Crystal & Symmetry & Case & Functional & Remark & Result \\
\hline
Si(100)-(2×1):H,OH with one of each on every dimer and all OH along the same edge of the row & - & S atom (in O2S; bonded to 2 O) of reacted SO2 (inserted into a surface Si-Si bond), coverage 0.85 per nm² & PBEsol ΔSCF on r2SCAN+rVV10 geometries & not checked against measurements; the surface is metastable, as it has a lower form; other products may be lower; less sure, as electrons probably drifted into a level that the hole pulls down & XPS chemical shift of S 2p3/2 vs. S bonded to 2 O in SO2(g) -5.32 eV \\
gas-phase abstraction W((CH3)3CN)2(N(CH3)2)2 + CH3 → W(CH3C(CH2)(CH3)N)((CH3)3CN)(N(CH3)2)2 + CH4 & - & - & ωB97X-D3(BJ) & - & Hirshfeld charge of W in the first product 0.65 e; C-H distance (new bond, second product) 1.10 Å; Mayer's bond order for the new carbon-hydrogen bond in the second-listed product 1.00; q(C) (Hirshfeld, second product) -0.17 e \\
Ge(GeH3)(SiH3)(OH)-SiH3 + HO2⁻ reaction in aqueous solution (Ge–Si bond oxidation, SiGe cluster model) & - & 3 further explicit waters, etchant at 1 mol/L, an alternative to the lowest path found, multistep oxidation & PBE0-D3(BJ)/SMD//B3LYP-D4 & this method missed its lab check; ωB97M-V's barriers for Ge and SiGe are far above those from measured etch rates & ΔG‡ at 25 °C (maximum rise in G from the reactants or any prior minimum) 31.3 kJ mol⁻¹ \\
bond cleavage in (CH3)2NNH2* to yield CH3N(CH2)NH2* and H* on Rh(111) with an acetylacetonate adlayer of 1.9 ligands nm⁻² & - & 1.57 nm² cell, acac: acetylacetonate & optB88-vdW//rev-vdW-DF2 & the same calculation in rev-vdW-DF2 missed its lab check on clean surfaces' barriers; the barrier may be too high, as the path starts above the reactants' lowest state & ETS − EIS, with the adsorbed reactant as initial state 0.90 eV \\
Si_ad on free-standing ML InSe & - & - & DFT-HSE06 & the same atoms are lower as another defect; not checked against measurements & binding energy of the free neutral atom to the sheet (positive if bound) 1.33 eV \\
monoclinic ZrO2 & P21/c & Cl on O's site next to Sc on Zr's site, charge -1, spin 1/2, on the O site with 3 Zr at a mean 2.09 Å, about C1 symmetry, nucleus: Sc with 6 O at 2.03 to 2.61 Å and 1 Cl at 2.40 Å, part of the defect, 4.63 Å from the atom with the most spin & PBEsol on HSE06 geometries & transition-metal guests' couplings missed their lab check & ⁴⁵Sc isotropic hfc constant 0.68 MHz; axial ⁴⁵Sc HFC parameter b (A∥ = A_iso + 2b) 0.20 MHz \\
Al on Ga's site with added F near the interface of amorphous HfO2 on amorphous InGaZnO4 & - & 1.0 Å into the amorphous InGaZnO4 from interface 1 & HISS & one site in one model; a metastable level in HSE06; the glass itself may hold the carrier; the passivant doesn't stay bonded at the defect; includes a wider rearrangement of the stack; involves a charge at which the stack's own anions bond to each other; the same calculation in HSE06 missed its lab check & +1/0 trap level above the valence band edge of amorphous InGaZnO4 2.97 eV \\
CW & P-6m2 & unsupported 1.28-nm-thick nanosheet with (0001) faces, made, 9 atomic layers, both faces W-terminated, with 6.8 F atoms/nm² adsorbed in an ordered layer on the top face, 300 K, current along [1-100] & PBEsol on rescaled r2SCAN geometries & not checked against measurements & conductance per unit width in the ballistic limit (Fermi energy shifted by -0.2 eV) 6.08 G₀/nm; conductance per unit width in the ballistic limit (Fermi energy shifted by -0.1 eV) 6.16 G₀/nm; conductance per unit width in the ballistic limit (Fermi energy shifted by +0.1 eV) 6.78 G₀/nm; conductance per unit width in the ballistic limit (Fermi energy shifted by +0.2 eV) 6.95 G₀/nm \\
bilayer of GaSe-type Ga2SSe (S-Ga-Ga-Se from the bottom) on HfS2 sliding from AbC AccA to AbC BaaB stacking & - & sites lettered from the bottom, anions in capitals, strained to a common lattice & r2SCAN+rVV10 & not checked against measurements & lattice const. 3.646 Å; biaxial strain in the HfS2 layer 0.52 %; biaxial strain of the GaSe-type Ga2SSe (S-Ga-Ga-Se from the bottom) layer -0.50 %; magnitude of the electrostatic potential step across a lone GaSe-type Ga2SSe layer on this lattice 0.215 V; change in the vacuum-to-vacuum electric potential difference, top minus bottom -35.8 mV; switchable vertical polarization in 2D (half the absolute difference in areal dipole density between the two states) 0.159 pC/m \\
polar orthorhombic (Pca21) HfO2 with Mg on 3.12% of the cation sites and Ta on 6.25% of the cation sites & - & stress-free, one quasi-random Hf29Ta2MgO64 cell, uniform polarization reversal through the tetragonal structure & DFT (LDA) & the same calculation in r2SCAN+rVV10 missed its lab check; real films switch at far lower fields & forward-switching intrinsic Ec, from the steepest gradient of the energy–polarization path 17.1 MV/cm; backward-switching intrinsic Ec, from the steepest gradient of the energy–polarization path 18.2 MV/cm \\
an adlayer of CO on Al-terminated D023-ZrAl3(110) & - & 1.47 nm² cell & RPBE//rev-vdW-DF2 & not checked against measurements & mean adsorption energy per adsorbate at 0.7 per nm² (negative values mean binding) -0.66 eV; mean adsorption energy per adsorbate at 2.0 per nm² (negative values mean binding) -0.63 eV; mean adsorption energy per adsorbate at 4.1 per nm² (negative values mean binding) -0.49 eV; mean adsorption energy per adsorbate at 6.1 per nm² (negative values mean binding) -0.45 eV; mean adsorption energy per adsorbate at 8.2 per nm² (negative values mean binding) -0.42 eV; mean adsorption energy per adsorbate at 10.2 per nm² (negative values mean binding) -0.37 eV \\
gas-phase ligand exchange between SiF3CH3 and Al(CH3)3 to form SiF2(CH3)2 and Al(CH3)2F & - & - & PBE0-D3(BJ)//ωB97X-D3(BJ) & not checked against measurements & activation enthalpy ΔH‡ at 298 K for the singlet pathway from isolated reactants 43.5 kJ mol⁻¹ \\
isolated Fe adatom on the bare TaC(100) surface & - & - & RPBE & the same calculation in r2SCAN+rVV10 missed its lab check on barriers & minimum activation energy for surface diffusion by hopping 0.320 eV \\
polar orthorhombic (Pca21) Hf0.5Zr0.5O2 with N on 1.56% of the anion sites and F on 1.56% of the anion sites & - & stress-free, one quasi-random Hf16Zr16O62NF cell, lowest unconstrained path found for polarization reversal in 32 formula units & HSE06 on r2SCAN+rVV10 geometries & not checked against measurements & polarization switching barrier 66.0 meV per formula unit \\
gas-phase proton-transfer reaction WOCl3F + HF → WOCl2F2 + HCl & - & - & CCSD(T)//ωB97X-D3(BJ) & the same calculation in ωB97M-V missed its lab check on activation energies; its basis overbinds saddles with such heavy atoms, so the barrier is probably too low & activation enthalpy ΔH‡ at 298 K for the singlet pathway from isolated reactants 21.4 kJ mol⁻¹ \\
amorphous In-Zn oxide (In:Zn = 1:5) & - & O atom (of those within 4 Å) whose 1s level changes most at an O vacancy holding one H (charge +1) & HSE06 ΔSCF on r2SCAN geometries & not checked against measurements; a learned potential made the glass; without the cell's charged background, about 0.2 eV higher per unit of positive charge; some sites include a lasting rearrangement of the glass & O 1s ⟨ΔEb⟩ over 19 sites (zero at the mean O binding energy of the film without defects) 0.10 eV; lowest O 1s core-level shift among 19 sites, relative to the mean O 1s binding energy of the defect-free film -0.88 eV; ΔBE(O 1s) relative to the O mean in the defect-free film (max of 19 sites) 0.68 eV; O 1s XPS binding energy shift from the oxygen average of the defect-free film, mean of the 4 sites coordinated to 2 In and 2 Zn 0.09 eV; O 1s XPS binding energy shift from the oxygen average of the defect-free film, mean of the 5 sites coordinated to 1 In and 3 Zn 0.11 eV; O 1s XPS binding-energy shift from the element's average in the defect-free film (mean over the 5 sites 4-fold coordinated by Zn) 0.32 eV \\